formula, symmetry, system, theory, remark, result
Mo₂N, I4₁/amd, "vacancy-mediated migration of Ag, substituting for Mo, as a complex with a vacant Mo site", r²SCAN, -, net Bader charge of the Ag atom in the transition state -0.02 e; transition-state silver magnetic moment 0.03 Bohr magnetons; relaxation volume at the saddle point 5.0 Å³; shortest Ag-N interatomic distance at the saddle point 2.23 Å; shortest Ag-Mo interatomic distance at the saddle point 2.59 Å
an extra Ag atom in amorphous TiN, -, "relaxed from the largest voids, mean over sites", r²SCAN, a learned potential made the glass, "Bader charge of Ag at the saddle point of the lowest-barrier hop -0.44 e; atomic volume of Ag from Bader analysis, saddle point of the easiest hop 20.7 Å³; m_Ag at the transition state (TS) of the lowest-barrier hop 0.0 Bohr magnetons; closest-atom distance from Ag at the transition state of the lowest-barrier diffusion hop 2.28 Å"
Mo, Im-3m, "vacancy-mediated migration of Ag, substituting for Mo, as a complex with a vacant Mo site", r²SCAN, -, net Bader charge of the Ag atom in the transition state -0.54 e; transition-state silver magnetic moment 0.0 Bohr magnetons; relaxation volume at the saddle point -5.0 Å³; shortest Ag-Mo interatomic distance at the saddle point 2.71 Å
single Ag atom on freestanding monolayer h-BN with one N vacancy, -, adsorbed from above, r2SCAN+rVV10, -, net atomic charge of Ag from Bader analysis -0.13 e; site-projected moment of Ag (Hirshfeld scheme) 0.00 Bohr magnetons; N↑ − N↓ 0 Bohr magnetons; r_min(Ag–B) 2.13 Å
one Ag atom on free-standing monolayer 1H-MoS2 with one S vacancy in the upper face, -, where it lands from above, r2SCAN+rVV10, -, net atomic charge of Ag from Bader analysis 0.14 e; site-projected moment of Ag (Hirshfeld scheme) 0.06 Bohr magnetons; N↑ − N↓ 1 Bohr magnetons; r_min(Ag–Mo) 2.79 Å
silver in place of an ruthenium atom in amorphous Ru₇₀Ta₃₀, -, averaged over sites, r²SCAN, a learned potential made the glass, net atomic charge of Ag from Bader analysis -0.41 e; Bader atomic volume of Ag 15.5 Å³; on-site magnetic moment of Ag 0.0 Bohr magnetons; shortest interatomic distance from Ag 2.60 Å
wurtzite ZnO, -, "Ag(Zn)–Hᵢ complex, charge 0, atom: Ag with 1 H at 1.96 Å, 3 O at 2.18 to 2.20 Å and 2 Zn at 2.82 Å, part of the defect", r²SCAN, -, ground-state partial charge on silver from Bader analysis 0.50 e
interstitial Ag in amorphous Cu₅₀Ta₅₀, -, "starting positions at the largest voids, after relaxation, mean over sites", r²SCAN, a learned potential made the glass, Bader charge of Ag at rest -0.57 e; Bader atomic volume of Ag in the relaxed resting position 17.3 Å³; μ(Ag) at the equilibrium site 0.0 Bohr magnetons; distance from Ag to its nearest neighbor at rest 2.55 Å
W2C, P-31m, Ag migration by the interstitial mechanism, r²SCAN, -, "Q_Bader(Ag), lowest-energy state -0.18 e; magnetic moment of Ag in the lowest-energy state 0.0 Bohr magnetons; defect-induced volume change upon relaxation, lowest-energy state 15.5 Å³; closest Ag-C contact in the lowest-energy structure 2.30 Å; closest Ag-W contact in the lowest-energy structure 2.53 Å"
"one Ag atom on free-standing monolayer 1H-MoSe2 with two Se vacancies, one in each face and as close as they can be", -, where it lands, r2SCAN+rVV10, -, net atomic charge of Ag from Bader analysis 0.12 e; site-projected moment of Ag (Hirshfeld scheme) 0.02 Bohr magnetons; N↑ − N↓ 1 Bohr magnetons; r_min(Ag–Mo) 2.79 Å
TiC, Fm-3m, Agᵢ diffusion, r²SCAN, -, net Bader charge of the Ag atom in the transition state 0.03 e; transition-state silver magnetic moment 0.0 Bohr magnetons; relaxation volume at the saddle point 26.5 Å³; shortest Ag-C interatomic distance at the saddle point 1.93 Å; shortest Ag-Ti interatomic distance at the saddle point 2.23 Å
Si, Fd-3m, "Ag in an interstitial site at the coherent twin boundary with (111) twin plane, q = +1", r2SCAN (VASP), -, silver Bader net charge at the most energetically favourable site within the fault 0.1 e; d_min(Ag–Si) at the minimum-energy site in the fault 2.606 Å; Bader charge of Ag far from the fault 0.0 e; minimum Ag–Si distance far from the fault plane 2.496 Å
MoSi2, I4/mmm, Ag on Si's site, r²SCAN, -, q_Bader(Ag) -0.40 e; atomic magnetic moment of silver 0.0 Bohr magnetons; Ω_rel 6.6 Å³; shortest silver-silicon distance 2.58 Å; shortest silver-molybdenum distance 2.70 Å
silver in place of an tantalum atom in amorphous TaB₂, -, averaged over sites, r²SCAN, a learned potential made the glass, net atomic charge of Ag from Bader analysis 0.07 e; Bader atomic volume of Ag 14.3 Å³; on-site magnetic moment of Ag 0.0 Bohr magnetons; shortest interatomic distance from Ag 2.23 Å
single Ag adatom on free-standing graphene containing a reconstructed V2(555-777) divacancy, -, at the site where it adsorbs, r2SCAN+rVV10, -, net atomic charge of Ag from Bader analysis 0.41 e; site-projected moment of Ag (Hirshfeld scheme) 0.00 Bohr magnetons; N↑ − N↓ 0 Bohr magnetons; r_min(Ag–C) 2.20 Å
NiSi, Pnma, Ag on Ni's site, r²SCAN, -, q_Bader(Ag) -0.46 e; atomic magnetic moment of silver 0.0 Bohr magnetons; Ω_rel 9.4 Å³; shortest silver-silicon distance 2.41 Å; shortest silver-nickel distance 2.66 Å
TiAlN2, I41/amd, "Ag on N's site, an ordered alloy", r²SCAN, -, q_Bader(Ag) -1.07 e; atomic magnetic moment of silver 0.0 Bohr magnetons; Ω_rel 17.4 Å³; shortest silver-aluminum distance 2.26 Å; shortest silver-titanium distance 2.35 Å; shortest silver-nitrogen distance 2.71 Å
an extra Ag atom in amorphous TaC, -, "relaxed from the largest voids, mean over sites", r²SCAN, a learned potential made the glass, Bader charge of Ag at rest -0.05 e; Bader atomic volume of Ag in the relaxed resting position 16.4 Å³; μ(Ag) at the equilibrium site 0.0 Bohr magnetons; distance from Ag to its nearest neighbor at rest 2.23 Å
interstitial Ag in amorphous W₂C, -, "starting positions at the largest voids, after relaxation, mean over sites", r²SCAN, a learned potential made the glass, "Bader charge of Ag at the saddle point of the lowest-barrier hop -0.25 e; atomic volume of Ag from Bader analysis, saddle point of the easiest hop 15.6 Å³; m_Ag at the transition state (TS) of the lowest-barrier hop 0.0 Bohr magnetons; closest-atom distance from Ag at the transition state of the lowest-barrier diffusion hop 2.29 Å"
HfN, Fm-3m, "Ag migration by the vacancy mechanism, on Hf's site, paired with a vacancy of Hf", r²SCAN, -, net Bader charge of the Ag atom in the transition state 0.35 e; transition-state silver magnetic moment 0.0 Bohr magnetons; relaxation volume at the saddle point 6.8 Å³; shortest Ag-N interatomic distance at the saddle point 2.19 Å; shortest Ag-Hf interatomic distance at the saddle point 2.66 Å
TaSi2, P6222, "Ag migration by the vacancy mechanism, on Si's site, paired with a vacancy of Si", r²SCAN, -, net Bader charge of the Ag atom in the transition state -0.58 e; transition-state silver magnetic moment 0.0 Bohr magnetons; relaxation volume at the saddle point 8.1 Å³; shortest Ag-Si interatomic distance at the saddle point 2.52 Å; shortest Ag-Ta interatomic distance at the saddle point 2.71 Å
MoN, Pnma, "Ag migration by the vacancy mechanism, on Mo's site, paired with a vacancy of Mo, axes b < c < a", r²SCAN, a structure wasn't relaxed in its final electronic state, "Q_Bader(Ag), lowest-energy state 0.59 e; magnetic moment of Ag in the lowest-energy state 0.0 Bohr magnetons; defect-induced volume change upon relaxation, lowest-energy state 0.2 Å³; closest Ag-N contact in the lowest-energy structure 2.15 Å; closest Ag-Mo contact in the lowest-energy structure 2.71 Å"
interstitial Ag in amorphous Ta₇₅Si₂₅, -, "starting positions at the largest voids, after relaxation, mean over sites", r²SCAN, a learned potential made the glass, "Bader charge of Ag at the saddle point of the lowest-barrier hop -0.99 e; atomic volume of Ag from Bader analysis, saddle point of the easiest hop 18.2 Å³; m_Ag at the transition state (TS) of the lowest-barrier hop 0.0 Bohr magnetons; closest-atom distance from Ag at the transition state of the lowest-barrier diffusion hop 2.46 Å"
Al, Fm-3m, Ag substituting for Al at the (111) coherent twin boundary, r2SCAN (VASP), -, Bader charge of Ag at the site nearest the fault plane -1.2 e; d_min(Ag–Al) at the site closest to the fault plane 2.831 Å; off-center displacement of Ag at the site closest to the fault plane 0.00 Å; Bader charge of Ag far from the fault -1.2 e; minimum Ag–Al distance far from the fault plane 2.828 Å; distance of the Ag atom from its ideal site in the bulk-like region far from the fault 0.00 Å